Calculated properties

compound  case  method  remark  minimum Ni–Mo separation [Å]  nearest-neighbour Ni–Ni spacing (minimum) [Å]  net atomic charge of the Ni solute from Bader analysis [e]  normal expansion relative to the clean grain boundary [Å]
Ni in bcc Mo (at the Σ7 (321)[-111] STGB)  Mo-site substitution, solute areal density 5.38 nm⁻²  r²SCAN  the solute changed the boundary's structure  2.38  2.73  -0.62  -0.35